First-principles data

At the r²SCAN+rVV10 level, hexagonal CuNaCs3SiAs3 in P-6 shows a theoretical density of 4.41 g/cm^3, a formation energy with respect to competing phases of 84 meV/atom and an E_coh of 2.87 eV atom⁻¹.

At the r2SCAN level, trigonal TiSc2C3 (10-11) in P-3m1 shows an electron work function of 3.7 eV.

At the r²SCAN+U level, monoclinic Sn2FeSbO8 (111) in P2 (remark: may be polar) shows a specific surface energy of 1.5 J m⁻².

According to r2SCAN, hexagonal HfS in P63/mmc has a current spin polarization (I_maj − I_min)/(I_maj + I_min) of 0.00 %, a smallest principal plasma frequency of 0.82 eV, a highest Drude plasma frequency along any direction of 1.06 eV, a resistivity–mean free path product of 152.3 10⁻¹⁶ Ω m², a ρ0λ along the optimal transport axis of 138.3 10⁻¹⁶ Ω m² and a ρλ figure of merit along the least favorable axis of 191.1 10⁻¹⁶ Ω m².

At the r²SCAN+U level, cubic Ru2ZrEr (110) in Fm-3m shows an electron work function of 3.9 eV.

According to r2SCAN, trigonal Ti4Mg8C2O9N in P-3m1 has an enthalpy of formation of -2.6 eV atom⁻¹.

At the r2SCAN level, Mn4FeGe3N8 in P-4 shows an enthalpy of formation of -0.4 eV atom⁻¹.

According to r²SCAN+U, rhombohedral RhAu2FeO4 (10-14) in R-3m has a specific surface energy of 1.0 J m⁻².

At the a calculation of effective masses (r²SCAN on HSE06's structure, without spin-orbit coupling) level, monoclinic SnP2O7 in P21/c shows an energy separation to the next band at the valence band maximum of 0.04 eV.

At the r²SCAN with the coupling to phonons level, ScZr3 in Pm-3m shows an electronic heat capacity coefficient γel (r2SCAN functional) of 33.60 mJ/(mol K²).

At the r²SCAN, with independent particles level, orthorhombic OsReB4 in Amm2 shows an optical constant k of the film at 193 nm of 2.28, a thin-film refractive index (n) at λ = 193 nm of 2.36 and a layer thickness d (OD = 3, λ = 193 nm) of 45 nm.

According to r2SCAN, rhombohedral Ti4FeZn3O12 in R3 has a bulk modulus of 195 GPa.